{"compound": "perovskite polymorph of SrHfO3", "system": "orthorhombic Pnma, zero stress", "method": "PBEsol", "remark": "not checked against measurements", "minimum Γ-point optical phonon wavenumber (20-atom cell, without LO/TO splitting) [cm^-1]": 84, "ω_max(Γ) (optical modes, 20-atom cell, no LO-TO splitting) [cm^-1]": 809}